First-principles data

crystal; system; method; remark; ¹⁷O quadrupole coupling C_Q (eQV_zz/h) [MHz]
amorphous InGaZnO4 (cooled at 270 K/ps); "O atom (bonded to 1 In, 1 Ga and 1 Zn; 3.90 Å from the defect) at interstitial H (charge -1; as a hydroxyl; nearest metals Zn at 2.6 Å, In at 2.6 Å, In at 2.7 Å, Ga at 3.0 Å and In at 3.4 Å)"; LAK on r2SCAN geometries; "such values missed their lab check; a learned potential made the glass; metals trap two of the electrons, and in HSE06 such forms are almost never as stable as charge +1"; 4.70